Calculated properties

amorphous InGaZnO4 (cooled at 3 K/ps), O atom (bonded to 3 Ga; 2.57 Å from the defect) at an O vacancy holding two H (charge 0; as two H on metals; the missing O was bonded to 3 Ga; nearest metals Ga at 1.6 Å, Ga at 2.1 Å, Ga at 2.8 Å, Ga at 2.9 Å and Zn at 3.3 Å); r2SCAN (remark: not checked against measurements; a learned potential made the glass; includes a lasting rearrangement of the glass; with the core hole its sign may differ); initial-state O 1s core-level binding energy shift relative to the O average in the defect-free film: 0.07 eV; defect-induced initial-state shift in the O 1s binding energy of the same atom: -0.14 eV